Computed values

crystal, method, remark, result
lanthanum monogermanide/silicon(111) Schottky junction, r2SCAN with HSE06 band edges, -, electron barrier 0.245 eV; hole barrier 0.874 eV
AuIn2(111)–1L-TiS3 interface, r2SCAN+rVV10 with HSE06 band edges, "this method failed a lab check: a barrier's change between two contacts, against spectra", electron barrier 0.171 eV; hole barrier 0.944 eV
hafnium(10-10) on top of hexagonal gallium nitride (10-10), r2SCAN+rVV10 with HSE06 band edges, this method failed a lab check: a barrier's change between two metals on one substrate, electron barrier 1.08 eV; hole barrier 2.12 eV
Gd3Si5/germanium(001) Schottky junction, r2SCAN with HSE06 band edges, 4f levels left out, electron barrier 0.195 eV; hole barrier 0.458 eV
trinickel boride (001) on top of hexagonal gallium nitride (10-10), r2SCAN+rVV10 with HSE06 band edges, this method failed a lab check: a barrier's change between two metals on one substrate, electron barrier 0.909 eV; hole barrier 2.29 eV
P41212 Ti5Si4(001) on Fm-3m CaO(100), r2SCAN+rVV10 with HSE06 band edges, this method failed a lab check: a barrier's change between two metals on one substrate, electron barrier 1.65 eV; hole barrier 3.66 eV
P63/mmc WB2(0001) on F-43m GaP(110), r2SCAN+rVV10 with HSE06 band edges, this method failed a lab check: a barrier's change between two metals on one substrate, electron barrier 1.08 eV; hole barrier 1.13 eV
iridium oxide (110)–1L-GaS interface, r2SCAN+rVV10 with HSE06 band edges, "this method failed a lab check: a barrier's change between two contacts, against spectra", electron barrier 2.10 eV; hole barrier 1.17 eV
Gd2BiO2(001) on top of calcium sulfide (100), r2SCAN+rVV10 with HSE06 band edges, this method failed a lab check: a barrier's change between two metals on one substrate; 4f levels left out, electron barrier 0.228 eV; hole barrier 3.17 eV
Ni3Sn4(100) on top of antimony trisulfide (101), r2SCAN+rVV10 with HSE06 band edges, this method failed a lab check: a barrier's change between two metals on one substrate, electron barrier 0.861 eV; hole barrier 0.924 eV
Cmcm YGe3(010) on F-43m ZnS(110), r2SCAN+rVV10 with HSE06 band edges, this method failed a lab check: a barrier's change between two metals on one substrate, electron barrier 1.25 eV; hole barrier 2.15 eV
Y3Si5 on Si(111), r2SCAN with HSE06 band edges, -, electron barrier 0.193 eV; hole barrier 0.926 eV
platinum(100) on top of perovskite calcium stannate (010), r2SCAN+rVV10 with HSE06 band edges, this method failed a lab check: a barrier's change between two metals on one substrate, electron barrier 1.76 eV; hole barrier 2.45 eV
α-W(110) on top of scandium oxide (110), r2SCAN+rVV10 with HSE06 band edges, this method failed a lab check: a barrier's change between two metals on one substrate, electron barrier 1.57 eV; hole barrier 4.12 eV
titanium disilicide (010) (Cmcm) on top of zinc diphosphide (001), r2SCAN+rVV10 with HSE06 band edges, this method failed a lab check: a barrier's change between two metals on one substrate, electron barrier 1.08 eV; hole barrier 1.04 eV
palladium ditelluride–1L-GeSe interface, r2SCAN+rVV10 with HSE06 band edges, "this method failed a lab check: a barrier's change between two contacts, against spectra", electron barrier 1.28 eV; hole barrier 0.591 eV
Eu on Ge(001), r2SCAN with HSE06 band edges, -, electron barrier 0.271 eV; hole barrier 0.382 eV
"platinum(100) on top of trigonal lanthanum oxide (0001), fit 2", r2SCAN+rVV10 with HSE06 band edges, this method failed a lab check: a barrier's change between two metals on one substrate, electron barrier 3.19 eV; hole barrier 2.08 eV
zirconium ditelluride (0001) on top of rhombohedral alumina(0001), r2SCAN+rVV10 with HSE06 band edges, this method failed a lab check: a barrier's change between two metals on one substrate, electron barrier 6.23 eV; hole barrier 1.96 eV
tantalum carbide (100)–1L-InSe interface, r2SCAN+rVV10 with HSE06 band edges, "this method failed a lab check: a barrier's change between two contacts, against spectra", electron barrier 0.00359 eV; hole barrier 2.41 eV
"aluminum(111) on top of boron(10-11), fit 3", r2SCAN+rVV10 with HSE06 band edges, this method failed a lab check: a barrier's change between two metals on one substrate, electron barrier 1.36 eV; hole barrier 0.691 eV
gold(111)–1L-ZrS3 interface, r2SCAN+rVV10 with HSE06 band edges, "this method failed a lab check: a barrier's change between two contacts, against spectra", electron barrier 0.172 eV; hole barrier 1.85 eV
Pt3Si/SiGe(001) Schottky junction, r2SCAN with HSE06 band edges, -, electron barrier 0.718 eV; hole barrier 0.317 eV
Ti3Se4(10-10) on top of 4H silicon carbide (11-20), r2SCAN+rVV10 with HSE06 band edges, this method failed a lab check: a barrier's change between two metals on one substrate, electron barrier 1.76 eV; hole barrier 1.38 eV
ruthenium(10-10) on top of magnesium tetraboride (001), r2SCAN+rVV10 with HSE06 band edges, this method failed a lab check: a barrier's change between two metals on one substrate, electron barrier 0.838 eV; hole barrier -0.164 eV
"TmAu(100) on top of tin dioxide (100), fit 3", r2SCAN+rVV10 with HSE06 band edges, this method failed a lab check: a barrier's change between two metals on one substrate; 4f levels left out, electron barrier -0.872 eV; hole barrier 3.72 eV
bismuth/indium arsenide (001) Schottky junction, r2SCAN with HSE06 band edges, this method failed a lab check: a barrier's change between two contacts on one III–V crystal; this method failed a lab check: a barrier's change between two nitrides or other such compounds on Si or Ge, electron barrier -0.193 eV; hole barrier 0.442 eV
"Pm-3m Ti3AlN(111) on R-3c GaF3(0001), fit 2", r2SCAN+rVV10 with HSE06 band edges, this method failed a lab check: a barrier's change between two metals on one substrate, electron barrier 1.10 eV; hole barrier 6.67 eV
TiRu(110) on top of tetragonal zirconia(100), r2SCAN+rVV10 with HSE06 band edges, this method failed a lab check: a barrier's change between two metals on one substrate, electron barrier 1.43 eV; hole barrier 4.27 eV
beryllium(0001) on beryllium oxide (10−10), r2SCAN+rVV10 with HSE06 band edges, -, electron barrier 5.50 eV
trinickel silicide (111) on top of gallium(II) sulfide (0001), r2SCAN+rVV10 with HSE06 band edges, this method failed a lab check: a barrier's change between two metals on one substrate, electron barrier 0.542 eV; hole barrier 1.74 eV
nickel ditelluride (0001) on top of zinc oxide (0001)A, r2SCAN+rVV10 with HSE06 band edges, this method failed a lab check: a barrier's change between two metals on one substrate, electron barrier 0.133 eV; hole barrier 2.39 eV